Computed values

| Formula | Space group | System | Method | Remark | Result |
|---|---|---|---|---|---|
| the reaction Ru(cod)(CO)3* → Ru(CO)3* + cod* on Ru(0001) precovered with 1.3 cod per nm² | - | 1.59 nm² cell, cod: 1,5-cyclooctadiene | harmonic transition-state theory on r2SCAN+rVV10//rev-vdW-DF2 | the same calculation in rev-vdW-DF2 missed its lab check on clean surfaces' barriers; an adsorbed state may be short-lived; only an estimate, as no saddle converged; may be too fast, as any rise to the separated fragments isn't counted | log10 of the forward rate constant in s⁻¹ (200 °C) -14.8; log10 of the forward rate constant in s⁻¹ (300 °C) -9.3; log10 of the forward rate constant in s⁻¹ (400 °C) -5.5 |
| SiBrCl* → SiCl* + Br* on the Si-terminated Mo5Si3(110) surface | - | - | optB88-vdW//rev-vdW-DF2 | not checked against measurements | reaction energy (each species adsorbed separately) -0.43 eV |
| amorphous SiO2 with 1.4 free OH per nm² | - | etch step (*O)Si(OH)3 + H2O(g) → *OH + Si(OH)4(g) (H2O breaking the last Si-O back bond; once the site has reacted with 2 H2O), at the Si that starts bonded to O at 1.62, O at 1.63, O at 1.63 and O at 1.64 Å, whose 1.64 Å bond breaks, 1.45 nm² cell | rev-vdW-DF2//r2SCAN+rVV10 | not checked against measurements; one patch of a glass that a learned potential made; one site of one small amorphous model; the surface is metastable, as it has a lower form | adsorption energy before reaction (negative if bound) -1.16 eV; reaction energy (from the separated reactants to the separated products) 0.80 eV; reaction energy (from the separated reactants to the separated products, at the best site found) 0.72 eV; reaction energy (from the separated reactants to the adsorbed products, before desorption) -0.32 eV; desorption energy of the gaseous product 1.12 eV |
| reaction Sc(N(CH3)2)* → Sc* + N(CH3)2* on Sc/Si-terminated ScSi(010) (axes c < a < b) | - | - | harmonic transition-state theory on rev-vdW-DF2 | this method missed its lab check on barriers; only an estimate, as no saddle converged | log10 of the forward rate constant in s⁻¹ (200 °C) 1.6; log10 of the forward rate constant in s⁻¹ (300 °C) 3.5; log10 of the forward rate constant in s⁻¹ (400 °C) 4.8; log10 of the backward rate constant in s⁻¹ (300 °C, per site at unit coverages) 11.0 |
| FE Hf0.5Zr0.5O2(111) (Pca2_1) between (111)-oriented platinum plates with no voltage across them | - | 6 cation planes thick, ordered alloy, fcc Pt strained to fit the film, abrupt single-domain model, polarization counted from cubic fluorite, with 1/2 H added for each outermost cation at its top interface, polarized toward the top interface | HSE06 band edges on the r2SCAN+rVV10 line-up | this method missed its lab check; an electrode reconstructed | electron barrier (interface that the polarization points away from) 2.81 eV; electron barrier (interface that the polarization points toward) 2.58 eV; hole barrier (interface that the polarization points away from) 2.93 eV; hole barrier (interface that the polarization points toward) 3.17 eV |
| Mn at the Σ9 (221)[1-10] symmetric tilt boundary in face-centred cubic Rh | - | taking the place of rhodium atoms, 1.15 solute atoms per square nanometre | PBEsol + Landauer transport | the same calculation in r2SCAN missed its lab check on pure metals' clean boundaries; what a magnetic solute adds depends strongly on the functional; may not be converged | specific resistance added to the clean boundary's 0.030 fΩ m²; specific resistance 0.437 fΩ m²; mean electron reflection probability 49.5 %; Landauer conductance per area 1.133 ×10¹⁵ S/m² |
| amorphous In-Ga-Zn oxide (In:Ga:Zn = 1:4:1) | - | O atom (bonded to 1 In, 2 Ga and 1 Zn; 3.97 Å from the defect) at interstitial H (charge -1; as a hydroxyl; nearest metals Ga at 2.4 Å, Zn at 2.5 Å, Ga at 2.8 Å, In at 2.8 Å and Zn at 3.0 Å) | DFT-r2SCAN | such values missed their lab check; a learned potential made the glass; metals trap two of the electrons, and in HSE06 such forms are almost never as stable as charge +1 | quadrupole coupling C_Q of ¹⁷O 2.94 MHz; field-gradient asymmetry η 0.81 |
| gallium arsenide (GaAs) | - | interstitial B, charge state -1, free-carrier scattering neglected, defect concentration 1 × 10²⁰ cm⁻³ | HSE06 (partly with r2SCAN force constants) + T-matrix and Boltzmann transport | the same calculation in r2SCAN missed its lab check on dopants that give free carriers; the defect's scattering is probably a little low; from a small supercell, whose images affect the defect strongly | lattice thermal conductivity at 300 K (free paths limited by boundaries to 20 nm) 4.55 W/(m K); lattice thermal conductivity at 300 K (free paths limited by boundaries to 100 nm) 7.32 W/(m K); lattice thermal conductivity at 300 K (free paths limited by boundaries to 1000 nm) 10.9 W/(m K) |
| wz-AlN:Zn,Hf with 8.33% Zn and 8.33% Hf as percentages of all cation sites | - | (0001)-oriented film at -1% epitaxial strain, biaxial, one Al40Zn4Hf4N48 special quasirandom structure, uniform switching through the hexagonal layered (h-BN-type) phase | r2SCAN+rVV10 | - | volume per cation site (at the transition state) 19.46 Å³; c/a ratio (at the transition state) 1.465; calculated band gap (at the transition state) 2.53 eV |
| SiH2Cl2 adsorbed on Si-terminated TaSi2(10-12) precovered with 7.9 Br per nm² | - | 1.53 nm² cell | rev-vdW-DF2 | this method missed its lab check on clean surfaces; the surface itself rearranges; an adsorbed state may be short-lived; it may split as it lands; the layer has a lower arrangement that the search missed; may include a further rebuilding of the surface | adsorption energy (negative if bound) -0.32 eV |
| Cu2O | Pn-3m | interstitial Mn | DFT-HSE06 | a lower state may be missing; spin-orbit coupling matters here, and is left out; a less sure level; less sure for a partly filled d or f shell; the guest may have taken a host atom's site; this method missed its lab check | transition level above valence band (+2/+1) 0.69 eV; transition level below conduction band (+2/+1) 1.35 eV; transition level above valence band (+1/0) 1.64 eV; transition level below conduction band (+1/0) 0.39 eV |
| amorphous SiO2 with an amorphous HfO2 overlayer | - | O atom (bonded to 3 Hf at 2.06 to 2.22 Å; 2.2 Å from the defect's centre; 2.2 Å into the amorphous HfO2 from the interface) at an O vacancy with added H (charge +1; 1.2 Å into the amorphous HfO2 from the interface) in a stack | DFT-HSE06 | one small model of the interface | intrinsic-atomic-orbital (IAO) charge of O (ground state) -0.79 e |